First-principles data

We ran hybrid DFT (HSE06) on Rb3InNp2S6 in C2/m and found that its computed E_gap is 1.1 eV.
When CaBeAsF in P4/nmm, tetragonal is calculated with DFT (r2SCAN), the conduction-band density-of-states effective mass is 0.55 m_e, the electron effective density of states (Nc) at 300 K is 1e+19 cm^-3, the energy separation between the two lowest conduction bands is 0.48 eV, the valence-band hole effective mass is 0.43 m_e, the hole density-of-states effective mass is 3.7 m_e and the NV (300 K) is 1.8e+20 cm^-3.
We ran r²SCAN+rVV10 on NaPu5Cl12 in C2/m, monoclinic and found that its enthalpy of formation is -2.3 eV per atom.
We ran DFT (r2SCAN) on RhIr3 in I4/mmm, tetragonal and found that its Rh-4d N(EF) per eV per Rh atom is 1.01 and its Ir-5d N(EF) per eV per Ir atom is 0.83.
When Sc3CuAl3Ge2 in P-62m, hexagonal is calculated with DFT (r2SCAN), the electric field gradient Vzz at Sc is 0.56 ×10²¹ V/m², the scandium electric field gradient (EFG) asymmetry parameter is 0.56, the magnitude of e²qQ/h at the Sc site is 2.97 MHz, the highest Sc NQR frequency is 0.616 MHz, the electric field gradient Vzz at Cu is -1.77 ×10²¹ V/m² and the copper electric field gradient (EFG) asymmetry parameter is 0.00.
We ran DFT (r2SCAN) on LaTiSi3 in P63/mmc and found that its enthalpy of formation is -0.7 eV per atom.
We ran DFT (r2SCAN) on CaLaAgS3 in Pnma, orthorhombic and found that its electron effective mass is 1.80 m_e.
We ran DFT (r2SCAN) on CaLaPt2Si2 in P-3m1, trigonal and found that its average Bader volume per Ca atom is 13.6 Å^3, its average Bader volume per La atom is 21.6 Å^3, its average Bader volume per Pt atom is 29.7 Å^3 and its average Bader volume per Si atom is 17.8 Å^3.
We ran DFT (r2SCAN) on Zr2AuAl2 in C2/m, monoclinic and found that its single-crystal elastic constant C44 is 85.1 GPa, its single-crystal elastic constant C55 is 60.1 GPa, its single-crystal elastic constant C66 is 71.4 GPa, its single-crystal elastic constant C15 is 2.2 GPa, its single-crystal elastic constant C25 is 2.3 GPa and its single-crystal elastic constant C35 is 7.1 GPa.
When Ca3Nb4O12F2 in R-3m, rhombohedral is calculated with r²SCAN shifted to the HSE06 gap, the energy at which direct absorption first reaches 1 per micrometre is 4.60 eV, the computed excess of the optical onset over the energy gap is 0.39 eV, the energy at which direct absorption first reaches 10 per micrometre is 5.08 eV, the linear absorption coefficient (direct transitions, 589 nm) is 0.00 per μm and the limiting efficiency of a 0.5-micrometre-thick solar cell based on the direct absorption spectrum is 0.0 %.
When PtCu in P4/mmm, tetragonal is calculated with DFT (r2SCAN), the dNN(Pt–Cu) is 2.64 Å.
We ran DFT (r2SCAN) on URu2Rh in P4/mmm, tetragonal and found that its mean atomic volume is 16 Å³ per atom.
We ran r²SCAN+rVV10 on RbAgZnCl4 in P21/m, monoclinic and found that its per-atom electron population of the occupied Cl(3p) states is 5.7 and its occupied Cl 3p band center relative to the valence band maximum is -2.32 eV.
We ran DFT (r2SCAN) on Ca7CuPt2O12 in C2 and found that its bulk modulus B0 is 117 GPa.
When BaTeCl6 in C2/m, monoclinic is calculated with r²SCAN+rVV10 shifted to the HSE06 gap, the long-wavelength index of refraction is 2.22, the electronic part of the relative permittivity (εel) is 4.94, the real part of the complex refractive index at 589 nm is 2.43, the zero-frequency electronic birefringence Δn(0) is 0.167, the birefringence at a wavelength of 589 nm is 0.197 and the Abbe's number is 5.8.
We ran r²SCAN+rVV10 on CoAu2(CN)8·8H2O in P-1, triclinic and found that its bulk modulus B0 is 21 GPa.
When KCdZnCl5 in C2/c, monoclinic is calculated with r²SCAN+rVV10, the mh at 3° to [001] is 1.5 m_e, the hole effective mass along [010] is 19 m_e and the hole effective mass at 3° from the normal to the bc plane is 21 m_e.
We ran r²SCAN+rVV10 on Cs2KGdI6 in Fm-3m, cubic and found that its dNN(Gd–I) is 3.02 Å, its dNN(K–I) is 3.26 Å and its dNN(Cs–I) is 4.44 Å.
When Ni8Au in I4/mmm, tetragonal is calculated with DFT (r2SCAN), the product of resistivity and electron mean free path along the least favourable axis is 6.88 ×10⁻¹⁶ Ω m² and the degree of spin polarization of the current is 57 %.
When MgZn2F6 in P42/mnm is calculated with DFT (r2SCAN), the bulk modulus B0 is 113 GPa.
When NaTlOsBr6 in P-31c is calculated with r²SCAN+rVV10, the electric field gradient Vzz at Na is 0.35 ×10²¹ V/m², the sodium electric field gradient (EFG) asymmetry parameter is 0.00, the magnitude of e²qQ/h at the Na site is 0.869 MHz, the highest Na NQR frequency is 0.435 MHz, the electric field gradient Vzz at Tl is 0.175 ×10²¹ V/m² and the thallium electric field gradient (EFG) asymmetry parameter is 0.00.
We ran DFT (r2SCAN) on Na2ZnCl4 in Pnma and found that its electron effective mass is 0.48 m_e.
We ran DFT (r2SCAN) on Ni8PtB2 in C2/m, monoclinic and found that its computed E_gap is 0.0 eV.
We ran hybrid DFT (HSE06) on YbHgF4 in P4/mmm and found that its largest sphere-integrated Yb moment magnitude is 0.98 μB.
When Fe2Ni3 in C2/m, monoclinic is calculated with DFT (r2SCAN), the mean atoms-in-molecules (AIM) charge on Fe is 0.37 e and the mean atoms-in-molecules (AIM) charge on Ni is -0.25 e.
We ran DFT (r2SCAN) on NiRhIn2 in P4/mmm, tetragonal and found that its per-atom electron population of the occupied In(5p) states is 2.2 and its normalized first moment of the occupied In 5p projected density of states about EF is -4.16 eV.
We ran DFT (r2SCAN) on Fe13Si2 in P-1, triclinic and found that its single-crystal elastic constant C45 is 15.4 GPa, its single-crystal elastic constant C46 is 22.9 GPa and its single-crystal elastic constant C56 is 5.1 GPa.
When HfBi in P213 is calculated with DFT (r2SCAN), the real dielectric function ε1(633 nm) is 8.4 and the dielectric loss factor ε″ at 633 nm wavelength is 19.
When YIrSn2 in Cmcm, orthorhombic is calculated with DFT (r2SCAN), the bulk modulus B0 is 106 GPa.
We ran r²SCAN+rVV10 shifted to the HSE06 gap on InSnICl2 in P1 and found that its energy at which direct absorption first reaches 1 per micrometre is 2.85 eV, its computed excess of the optical onset over the energy gap is 0.21 eV, its energy at which direct absorption first reaches 10 per micrometre is 3.11 eV, its linear absorption coefficient (direct transitions, 589 nm) is 0.00 per μm and its limiting efficiency of a 0.5-micrometre-thick solar cell based on the direct absorption spectrum is 5.8 %.
When La6IrPt3 in P21/c, monoclinic is calculated with DFT (r2SCAN), the mean atomic volume is 30 Å³ per atom.
We ran DFT (r2SCAN) on LaZn2Ge2 in P4/nmm, tetragonal and found that its shear modulus G is 35.3 GPa, its E is 92.1 GPa, its Poisson coefficient is 0.30, its crystallographic density Dx is 6.93 g/cc, its incompressibility K is 78.5 GPa and its A^U is 0.63.